Task: estimate the scalar-relativistic ωB97M-V result for the P + S system (two neutral atoms in free space) (b = 0 trajectory on the lowest electronic state found, as a function of relative translational energy) (remark: not checked against measurements).
Answer: closest-approach distance at 1000 eV 0.4232 Å and closest-approach distance at 3000 eV 0.2573 Å

Task: estimate the detailed balance with unit sticking on rev-vdW-DF2 result for CH3Cl(ads) on Rh(111) (remark: this method missed its lab check on binding energies).
Answer: log10 k_des(200 °C) in s⁻¹ 9.3, log10 k_des(300 °C) in s⁻¹ 10.2 and log10 k_des(400 °C) in s⁻¹ 10.8

Task: estimate the rev-vdW-DF2 result for HF adsorbate on Ni-terminated δ-Ni2Si(100) (lattice axes b < a < c) (remark: this method missed its lab check).
Answer: adsorption energy (negative values indicate binding) -0.29 eV

Task: estimate the transition-state theory on r2SCAN+rVV10 result for the reaction Ga-O + H2 → Ga-H + H-O of one molecule with one Ga-O bond in amorphous-phase InGaZnO4 (one scissile bond (1.89 Å, chosen for a low TS), attacked Ga center bound to 5 O, leaving-group O to 2 Ga and 1 Zn at 96° and 149° to the scissile bond) (remark: not checked against measurements; a learned potential made the glass; other bonds change too; reducing the cations instead may be far more favourable; includes the molecule's move from another atom, where it may react more easily; the attacked bond doesn't fully break; no tunnelling or back reaction).
Answer: log10 prefactor (s⁻¹, incl. ZPE term, 25 °C) 13.7, log10 prefactor (s⁻¹, incl. ZPE term, 400 °C) 13.3 and log10 prefactor (s⁻¹, incl. ZPE term, 900 °C) 13.1

Q: What does ωB97M-V//ωB97X-D3(BJ) give for the gas-phase ligand exchange HfF4 + SiH3N(CH3)2 → Hf(N(CH3)2)F3 + SiH3F (remark: not checked against measurements)?
A: The ΔrH(298 K) is 25.4 kJ/mol, the ΔG of reaction at 100 °C and 1 bar is 23.5 kJ/mol, the ΔG of reaction at 200 °C and 1 bar is 23.7 kJ/mol, the ΔG of reaction at 300 °C and 1 bar is 24.0 kJ/mol and the ΔG of reaction at 400 °C and 1 bar is 24.4 kJ/mol.

Q: What does RPBE//rev-vdW-DF2 give for the reaction Mo(NH2)I2* → Mo(HI)(NH)I* on Mo/N-terminated β-Mo2N(001) (remark: this method puts whole depositions too far uphill; the program warned about an electronic state)?
A: The energy of reaction with all species adsorbed separately is 1.80 eV.

Q: What does ωB97M-V/SMD//B3LYP-D4 give for the aqueous cleavage of the Si-N bond of Si(NH2)2F-NHSiH3 (a cluster model of silicon nitride) by acid hydrolysis with H3O⁺ (4 further explicit waters, etchant at 1 mol/L, associative path) (remark: this method missed its lab check; in ωB97M-V/SMD it lies below a neighboring minimum, so is no barrier from that side)?
A: The Gibbs energy ΔG of transition state 2 (transfer of hydrogen) relative to the infinitely separated reactants at 25 °C is -19.6 kJ/mol.

Q: What does transition-state theory on r2SCAN+rVV10 give for the reaction Hthd → thd* + H* (by O-H scission; Hthd = 2,2,6,6-tetramethyl-3,5-heptanedione (enol)) on clean Ru(0001) (cell footprint 1.57 nm², gas pressure set to 10 Pa) (remark: this method missed its lab check on sticking probabilities; with estimated vibrations)?
A: The log10 of the frequency factor for reaction of the adsorbed molecule in s⁻¹ at 250 °C is 13.6 and the decadic logarithm of the rate coefficient in s⁻¹ for reaction out of the adsorbed state at 250 °C is 7.5.